Calculated properties

Compound & Symmetry & System & Method & Remark & Result \\
\hline
Sr2MnSbO6 & I4/m & - & r²SCAN+U & - & theoretical smallest valence-to-conduction band separation at the same k-point 1.52 eV \\
Bi2In3O4F7 & Aem2 & - & r²SCAN+rVV10 & - & ρ 7.82 g/cm³; energy relative to competing phases 54 meV/atom; cohesion energy 4.24 eV atom⁻¹ \\
Ti2Ni3 & Cmcm & - & r2SCAN & - & net magnetic moment μ 0.00 μB/atom \\
Ca5 Mg4 N6 & C2/m & - & r2SCAN & - & net magnetic moment μ 0.00 μB/atom \\
C17H23 & P-3 & - & r²SCAN+rVV10 & - & net magnetic moment μ 0.00 μB/atom \\
ordered Mg$_{0.75}$Zn$_{0.25}$O & C2/m & - & r2SCAN & - & atomic volume 9.4 Å3/atom \\
Ag24 O32 P7 Ta1 & I23 & - & r²SCANh & - & ΔE$_{f}$ -1.26 eV atom⁻¹ \\
Al4 Fe3 Ni1 & P4/mmm & neutral Fe vacancy defect (v$_{Fe}$) & r2SCAN & - & net moment change per monovacancy (ΔM$_{vac}$) 2.07 μ_B \\
O1 Se1 Zn2 & I$\bar{4}$2d & - & an optimally tuned hybrid (PBE-based, with a spin-orbit correction) & - & offset of the lowest direct gap above the band gap, calculated with the optimally tuned hybrid 0.02 eV \\
Cd1 H24 K4 Mg7 Na4 & C2/m & - & r2SCAN & - & net magnetic moment μ 0.00 μB/atom \\
K1 Pt5 & P6/mmm & (11$\bar{2}$0) facet & r2SCAN & - & surface formation energy 1.33 J/m^2 \\
B2 Co3 Y1 & P6/mmm & - & r2SCAN & - & net magnetic moment μ 0.00 μB/atom \\
O2 S1 Th2 & I4/mmm & - & r2SCAN & - & atomic volume 18.5 Å3/atom \\
Cu3 P1 & I$\bar{4}$3d & - & r2SCAN & - & shear modulus G 51 GPa; E-modulus 136 GPa \\
Fe5 Pt2 & I4/mmm & - & r2SCAN & the magnetic order is undecided & largest local moment 3.13 μ_B; saturation magnetization 0.00 T; spin polarization ratio at the Fermi energy (absolute value) 0.00 %; magnetic energy difference ΔE = E$_{other}$ − E$_{FM}$ (lowest-energy other order) -3 meV per magnetic atom \\
Ca1 F8 Gd4 Li4 Mg3 O16 Si4 & P1 & - & HSE06 & - & theoretical VBM–CBM gap 5.90 eV \\